DFT results

Ce2U2B3C5 in Pmm2 by SCAN (remark: doubtful: it includes the strain energy of another functional's geometry) => alloy formation enthalpy from the Pmm2 parent compounds U4B3C5 and Ce4B3C5 10.08 meV atom⁻¹